Calculated properties

Within r²SCAN+rVV10, the etch step (*Si)2(*SiH)SiBr + H2O(g) → (*Si)2SiBr(OH) + *SiH2 (H2O breaking the Si-Si dimer bond) on Si(100)-(2×1):H with one H per dimer atom (periodic slab with a lateral area of 1.18 nm²) (remark: not checked against measurements) is found to have a reactant adsorption energy (negative if bound) of -0.29 eV and an energy change on forming the product from the separated reactants of -0.81 eV. Within r²SCAN+rVV10, the reaction O-Hf(OMe)3* + H → O-Hf(OMe)2* + MeOH (ligand's removal by a hydrogen atom; following O-H* + Hf(OMe)4 → O-Hf(OMe)3* + MeOH; the grafted Hf is bonded to one O and one OH of the surface) on α-cristobalite SiO2(101) with 4.9 single silanols per nm² (1.63 nm² cell) (remark: not checked against measurements) is found to have an adsorption energy before reaction (negative if bound) of -0.16 eV, an E_rxn (separated products vs. separated reactants) of 0.80 eV, a product-complex energy relative to the separated reactants (products adsorbed, not yet desorbed) of 0.02 eV and an E_des of the gaseous product of 0.78 eV.